When the Mn–vacancy pair moving on the Cu sublattice in fcc Cu (path: the lowest for long-range travel) is calculated with GGA-PBEsol, the activation barrier for hopping is 0.75 eV.

We ran LC-ωPBE-D3(BJ)/SMD//B3LYP-D4 with no outer waters on the aqueous conversion of [Y(C6H5O7)(H2O)5] (dodecahedral, singlet, ligand bound by 1 alcohol OH and 2 carboxyl O, protonated at coordinated alcohol O) to [Y(C6H5O7)(H2O)6] (capped square antiprismatic, singlet, ligand bound by 1 alcohol OH and 2 carboxyl O, protonated at coordinated alcohol O) (balanced by liquid water; ligand, in any protonation state: citrate) (remark: not checked against measurements) and found that its standard Gibbs energy difference (products − reactants) at 25 °C is 22.1 kJ/mol.

We ran rev-vdW-DF2 with HSE06 band edges on B on O's site in ferroelectric LiNbO3 in R3c (with the pure elements as reservoirs) (remark: an unsure finite-size correction; not checked against measurements) and found that its midgap formation energy is -0.18 eV and its most stable charge state with the Fermi level at midgap is 5 e.

When the reaction O-H* + Mo(NMe2)4 → O-Mo(NMe2)3* + HNMe2 (Mo(NMe2)4 = tetrakis(dimethylamido)molybdenum) at a full inhibitor layer of bis(dimethylamino)dimethylsilane (bound by SiMe2(NMe2)2 + H* → SiC4H12N* + C2H7N; 1.8 per nm²), less one molecule per cell, on a-Al2O3 (7.2 OH/nm²) (1.11 nm² cell) is calculated with HSE06-D3(BJ)//r2SCAN+rVV10 (remark: not checked against measurements; an unconfirmed saddle; one patch of a glass that a learned potential made; the slab has a lower form), the ΔETS (vs. separated reactants) is -0.81 eV and the change in transition-state energy on inhibition, inhibited minus uninhibited, most favourable site on each surface is 0.22 eV.

We ran transition-state theory on r2SCAN+rVV10 on the reaction N-H* + Ti(NMe2)4 → N-Ti(NMe2)3* + HNMe2 (Ti(NMe2)4 = tetrakis(dimethylamido)titanium) at a full inhibitor layer of acetylacetone (enol) (bound by Hacac + NH2* → C5H7O2* + NH3; 3.4 per nm²), less one molecule per cell, on a-Si3N4 surface bearing 4.3 NH2 groups and 4.3 NH groups per nm² (1.16 nm² cell, gas at 10 Pa) (remark: not checked against measurements; a higher saddle may lie on the way; from a constrained structure, not a true saddle; its edge-sharing tetrahedra may be unusually reactive; one patch of a glass that a learned potential made; the slab has a lower form; with estimated vibrations) and found that its Arrhenius activation energy of the reaction from the adsorbed state at 250 °C is 2.61 eV, its log10(A / s⁻¹) for the reaction from the adsorbed state at 250 °C is 13.1, its log10 of the first-order rate constant for reaction of the adsorbed species, in s⁻¹, at 250 °C is -12.1, its common logarithm of the rate coefficient for the reverse process (per second) at 250 °C is 10.1 and its log10 of the fraction of impinging molecules that react at 250 °C is -27.0.

When the reaction MoOCl3* + H2 → MoHCl3(OH)* on methylated amorphous SiO2 (a model of SiOCH), with 2.8 Si-CH3 and 1.4 OH per nm², carrying the product of O-H* + MoOCl4 → O-MoOCl3* + HCl (1.45 nm² cell, gas at 10 Pa) is calculated with transition-state theory on rev-vdW-DF2//r2SCAN+rVV10 (remark: not checked against measurements; one patch of a glass that a learned potential made; the reference surface relaxed to a lower form; the slab may have a lower form; with estimated vibrations), the log10 of the first-order rate constant for reaction of the adsorbed species, in s⁻¹, at 250 °C is -9.2.

We ran r2SCAN+SOC on OsAl in Pm-3m (remark: not checked against measurements) and found that its product of bulk resistivity and electron mean free path, ρ₀λ, for constant mean free path is 6.09 ×10⁻¹⁶ Ω m².

We ran B2GP-PLYP-D3(BJ)//ωB97X-D3(BJ) on gaseous Cu(OAc) (name: (acetato)copper) (remark: not checked against measurements) and found that its vertical electron affinity is 0.80 eV, its EA_ad (rearranged anion structure) is 1.11 eV and its vertical detachment energy of the rearranged anion is 1.92 eV.

When one N2 molecule in amorphous silicon oxycarbide with 9% C and no H (modelled as Si42C10O64) (at one cell's lowest site, centred 3.24 Å from the nearest atom of the undisturbed glass, closest contact N to O 3.20 Å) is calculated with PBE0-D3(BJ) on r2SCAN+rVV10 geometries (remark: not checked against measurements; the glass is a bond-switching model; for the intact gas, which may also react with the glass), the dissolution energy (referenced to the free gas, negative if favorable) is -0.30 eV.

When Y2CH2 in P-3m1, No. 164 (r2SCAN structure) is calculated with HSE06 + Boltzmann transport with a constant mean free path (remark: the same calculation in r2SCAN missed its lab check; its Fermi surface is small, so slight doping could change this greatly; the mean Hall coefficient's sign depends on the scattering that is assumed), the normal Hall coefficient at 295 K (low field along a, negative for n-type conduction) is -129 ×10⁻¹⁰ m³/C, the low-field ordinary Hall coefficient RH at 295 K for B ∥ c is -87.2 ×10⁻¹⁰ m³/C and the ordinary ⟨RH⟩ (295 K, B → 0, orientation average) is -115 ×10⁻¹⁰ m³/C.

When a Si dangling bond (backed by three Si, a centre of the Pb family) with added H near the interface of SiO2 on Si0.75Ge0.25(110) coherently strained to Si (1.0 Å into the Si0.75Ge0.25 from interface 1) is calculated with HISS (remark: one site in one model; a lower structure may be missing; the same calculation in HSE06 missed its lab check), the E_pass (vs. H2 molecules, EF at Si0.75Ge0.25 midgap, exothermic if negative) is -1.23 eV.

We ran r2SCAN-D4//ωB97X-D3(BJ) on the gas-phase abstraction Ir(EtCp)(chd) + H → Ir(cyclo[CH2CHCHCHCHCH])(EtCp) + H2 (chd: 1,3-cyclohexadiene) (remark: the same calculation in ωB97M-V missed its lab check on transition metals' reaction enthalpies) and found that its 298 K reaction enthalpy is -75.7 kJ/mol.

When a surface O atom (bonded to O and 3 Hf; 4.6 Å below the adsorbate-free surface's top heavy atom; one of 2 alike) beside reacted ClF3 (split into ClF (with no bond to the surface) and 2 × F (on Hf)) on a-HfO2 (6.7 OH/nm²) (coverage 0.84 per nm²) is calculated with r2SCAN on r2SCAN+rVV10 geometries (remark: one small patch, and a learned potential made the glass; other products may be lower), the Bader effective charge of oxygen in the ground state is -0.68 e and the initial-state ΔBE(O 1s) range across like atoms (max − min) is 0.35 eV.

We ran ωB97M-V//ωB97X-D3(BJ) on gaseous Si(iPr)F3 (name: trifluoro(isopropyl)silane) (remark: the ion is at best metastable; a dipole-bound anion wouldn't show in this basis) and found that its AEA is -0.88 eV.

When the reaction Al* + 3 F* + pyridine(g) → Al vacancy + AlF3(py)(g) (py = pyridine) at a top Al atom (originally bonded to 5 F) on α-AlF3 (11-20) (1.39 nm² cell) is calculated with ωB97M-V//r2SCAN+rVV10 (remark: not checked against measurements), the ΔE_rxn per atom removed (overall reaction) is 2.13 eV.

When polar Pca2₁ Hf0.5Zr0.5O2 containing Mg on 3.12% of cation sites together with compensating O-site vacancies on 1.56% of O sites ((111) film at +2% biaxial strain, one quasi-random Zr16Hf15MgO63 cell, uniform polarization reversal with the polar and spacer layers swapping roles) is calculated with GGA-PBEsol (remark: the same calculation in r2SCAN+rVV10 missed its lab check; another path to the same state is lower; real films switch at far lower fields), the Ec (intrinsic, max. path slope, forward) is 13.0 MV/cm and the backward intrinsic coercive field (maximum-slope estimate from the switching path) is 11.8 MV/cm.